Ba6PPd2 (Pnnm) by DFT (r2SCAN) → electric field gradient V_zz at P -1.20 ×10²¹ V/m², EFG asymmetry (P) 0.75
AgLa6Sn (I4/mmm) by DFT (r2SCAN) → electric field gradient V_zz at Ag -4.22 ×10²¹ V/m², EFG asymmetry (Ag) 0.00, electric field gradient V_zz at Sn -1.54 ×10²¹ V/m², EFG asymmetry (Sn) 0.00
BaFrPSe4 (P2_1/m) by r2SCAN+rVV10 → electric field gradient V_zz at Fr -16.1 ×10²¹ V/m², EFG asymmetry (Fr) 0.56, electric field gradient V_zz at Ba -6.16 ×10²¹ V/m², EFG asymmetry (Ba) 0.50, magnitude of the Ba quadrupole coupling constant 35.2 MHz, position of the highest-frequency peak in the barium NQR spectrum 18.3 MHz
Ba2Ga2Mg (Immm) by DFT (r2SCAN) → electric field gradient V_zz at Ba -3.65 ×10²¹ V/m², EFG asymmetry (Ba) 0.62, magnitude of the Ba quadrupole coupling constant 20.8 MHz, position of the highest-frequency peak in the barium NQR spectrum 11.1 MHz, electric field gradient V_zz at Mg 2.82 ×10²¹ V/m², EFG asymmetry (Mg) 0.73
Ag5BaMg7 (Imm2) by DFT (r2SCAN) → electric field gradient V_zz at Ba 3.29 ×10²¹ V/m², EFG asymmetry (Ba) 0.59, magnitude of the Ba quadrupole coupling constant 18.8 MHz, position of the highest-frequency peak in the barium NQR spectrum 9.90 MHz
Ti2NbIr5 (Pbam) by DFT (r2SCAN) → electric field gradient V_zz at Ti 0.71 ×10²¹ V/m², EFG asymmetry (Ti) 0.89, magnitude of the Ti quadrupole coupling constant 4.26 MHz, position of the highest-frequency peak in the titanium NQR spectrum 0.835 MHz, electric field gradient V_zz at Nb -4.89 ×10²¹ V/m², EFG asymmetry (Nb) 0.86
H6HfNa2O6 (R-3) by r2SCAN+rVV10 → electric field gradient V_zz at Na 0.46 ×10²¹ V/m², EFG asymmetry (Na) 0.00, magnitude of the Na quadrupole coupling constant 1.16 MHz, position of the highest-frequency peak in the sodium NQR spectrum 0.582 MHz, electric field gradient V_zz at Hf 2.36 ×10²¹ V/m², EFG asymmetry (Hf) 0.00
CuNaO4Pt (C2/m) by r2SCAN+U → electric field gradient V_zz at Na -0.37 ×10²¹ V/m², EFG asymmetry (Na) 0.87, magnitude of the Na quadrupole coupling constant 0.921 MHz, position of the highest-frequency peak in the sodium NQR spectrum 0.515 MHz